DFT results

We ran r2SCAN on La6Pt2AuN [P21/c] and found that its number of electrons in occupied 5d states per La atom is 2.0, its normalized first moment of the occupied La 5d projected density of states about E$_F$ is -1.98 eV, its number of electrons in occupied 4f states per La atom is 0.2, its normalized first moment of the occupied La 4f projected density of states about E$_F$ is -2.15 eV, its number of electrons in occupied 5d states per Pt atom is 8.9 and its normalized first moment of the occupied Pt 5d projected density of states about E$_F$ is -3.43 eV. When HfPdGa2 [Cmcm] is calculated with r2SCAN, the mean Bader effective charge Q$_B$ of Hf is 1.57 e, the mean Bader effective charge Q$_B$ of Pd is -1.17 e and the mean Bader effective charge Q$_B$ of Ga is -0.20 e. When Sr2AuSn3 [Cm] is calculated with r2SCAN, the average atomic basin volume of strontium from Bader analysis is 20.7 Å³, the average atomic basin volume of gold from Bader analysis is 31.6 Å³ and the average atomic basin volume of tin from Bader analysis is 32.7 Å³. We ran r2SCAN on Nb$_2$Ti$_5$Zr [#42] and found that its first-neighbor distance r(Ti–Nb) is 2.81 Å, its shortest Ti–Ti distance is 2.84 Å and its first-neighbor distance r(Zr–Ti) is 2.84 Å.